* monoclinic Cu2ZnSiTe2S2 (space group C2), (100) surface: r2SCAN+rVV10 E_vac − E_VBM 4.77 eV
* cubic La12Ni6Zn (space group Im-3), (211) surface, non-spin-polarized: DFT-r2SCAN E_vac − EF 2.68 eV
* tetragonal FeCo8 (space group I4/mmm): DFT-r2SCAN enthalpy of formation -0.01 eV per atom
* orthorhombic Ba5Bi2O2 (space group Ima2), (101) surface: r2SCAN+rVV10 surface energy per unit area 0.61 J m-2